DFT results

| Compound | Symmetry | System | Method | Remark | Result |
|---|---|---|---|---|---|
| bare bixbyite Y2O3(111) | - | C atom (in C5HF6O2; bonded to 3 F and C; one of 2 alike) of reacted hexafluoroacetylacetone (enol) (split into C5HF6O2 (on Y) and H (on O)), coverage 0.52 per nm² | r2SCAN ΔSCF on r2SCAN+rVV10 geometries | its lab check passed, but had no case like this; other products may be lower; less sure, as electrons probably drifted into a level that the hole pulls down | C 1s BE (vs. E_vac of the adsorbate-free surface, one-point calibration to experiment) 297.97 eV |
| Cl adatom on Pt-precovered (10.1 per nm²), Si-terminated PtSi(011) (axes b < a < c) | - | surface cell area 1.58 nm² | optB88-vdW//rev-vdW-DF2 | the same calculation in rev-vdW-DF2 missed its lab check on clean surfaces; the surface itself rearranges; an adsorbed state may be short-lived | ΔE_ads (negative for stable adsorption) -3.31 eV; ΔΔE_ads vs. clean surface (positive = weaker binding) 0.48 eV |
| ClF3 adsorbed on θ-TaN(0001) terminated by a complete layer of NH at the sites of the next N | - | coverage 1.12 per nm², reacted: split into F2Cl (unbound) and HF (with H from the surface, unbound), 1 Cl-F bond opened | r2SCAN+rVV10 | an idealized termination | total Bader charge on the initial adsorbate atoms -1.64 e; adsorbate-induced work-function shift, Δφ 2.93 eV |
| (0001)-oriented α-quartz SiO2 with 2 F in place of each of 3.5 O atoms per nm² of its originally bare, siloxane-bridged surface | - | 1.44 nm² surface cell | r2SCAN+rVV10 | a rebuilt layer, which a real surface needn't reach | number of broken back bonds per cell 12 |
| the reaction HI* → H* + I* on Ru(0001) precovered with 1.3 dmpd per nm² | - | 1.59 nm² cell, dmpd: 2,4-dimethylpentadienyl | optB88-vdW//rev-vdW-DF2 | the same calculation in rev-vdW-DF2 missed its lab check on clean surfaces' barriers; any barrier to entering the layer is left out; the saddle is mainly another motion than the bond's breaking | Ea,app (from the gas-phase reactant) -0.60 eV |
| diamond cubic elemental silicon | - | Au_Si–Bi_Si pair, charge -1, spin 1/2, about C1 symmetry, nucleus: Si with 3 Si at 2.32 Å and 1 Au at 2.35 Å, 4.13 Å from the atom with the most spin | PBEsol on HSE06 geometries | - | net spin within the atom's Voronoi cell 0.019 electrons |
| NbSi2 (niobium disilicide) | P6_222, #180 | Ag_Nb center | RPBE on r2SCAN geometries | not checked against measurements | solution energy of Ag relative to bulk Ag and bulk Nb 3.71 eV |
| reaction AlH2(Me-amd)* → AlH(Me-amd)* + H* on Al/Ru-terminated RuAl(110) | - | Me-amd: N,N'-dimethylacetamidinate | harmonic transition-state theory on rev-vdW-DF2 | this method missed its lab check on barriers | log10 of the rate constant of the forward reaction in s⁻¹ at 200 °C 12.1; log10 of the rate constant of the forward reaction in s⁻¹ at 300 °C 12.3; log10 of the rate constant of the forward reaction in s⁻¹ at 400 °C 12.4; log10 of the reactive sticking probability at 300 °C 0.0 |
| one extra Sr atom in amorphous SiC:H containing 42% H | - | charge state q = 0, lowest-energy site per supercell, averaged over supercells | HSE06 on r2SCAN geometries | not checked against measurements; the glass is a bond-switching model | insertion energy relative to an isolated Sr atom -1.56 eV |
| alpha-aluminum trifluoride | R-3c, #167 | Rh_Al center | DD-RSH-CAM | this charge state isn't settled | minimum Rh–F interatomic distance in charge state +4 1.78 Å; displacement of Rh from the lattice site in charge state +4 0.01 Å; minimum Rh–F interatomic distance in charge state +2 1.77 Å; displacement of Rh from the lattice site in charge state +2 0.01 Å; minimum Rh–F interatomic distance in charge state +1 1.85 Å; displacement of Rh from the lattice site in charge state +1 0.00 Å |
| Zn(C2H5)2 adsorbed on Mo(110) precovered with 3.6 N(CH3)2 per nm² | - | 1.12 nm² cell | rev-vdW-DF2 | this method missed its lab check on clean surfaces; the layer rearranges into a higher form than its reference, and a lower one may exist; an adsorbed state may be short-lived | ΔE_ads (negative for stable adsorption) -0.48 eV |
| hydroxylated monoclinic HfO2(001), with 7.6 bridging OH per nm² | - | band of the antisymmetric Mo-O stretch of O bonded to two Hf and Mo (mixed with the skeletal bend at Hf bonded to seven O; skeletal bend at Mo bonded to five O; the higher in wavenumber of 2 such; one mode per cell) at the reacting site after the step O-H* + O-MoO2Cl* → (O)2MoO2* + HCl (earlier: MoO2Cl2 binds at O-H and loses Cl as HCl), 1.1 nm² cell | PBEsol | such values missed their lab check in r2SCAN+rVV10; the product may have lower forms; less sure, as it couples to atoms that were held | ν̃_harm 632 cm⁻¹ |